- bond scission of adsorbed IrF5 that gives IrF4* and F* on iridium (100): RPBE//rev-vdW-DF2 activation barrier from the adsorbed reactant 0.39 eV
- the reaction MoO2(acac)2* → MoO2(acac)* + acac* on Mo(110) precovered with 5.7 CH3 per nm², 1.75 nm² cell, acac: acetylacetonate: optB88-vdW//rev-vdW-DF2 (remark: the same calculation in rev-vdW-DF2 missed its lab check on clean surfaces' barriers; only an estimate, as no saddle converged) activation barrier from the adsorbed reactant 1.74 eV, energy of the transition state relative to the gas-phase reactant -2.41 eV, energy of the transition state less that on the clean surface, both relative to the gas 3.50 eV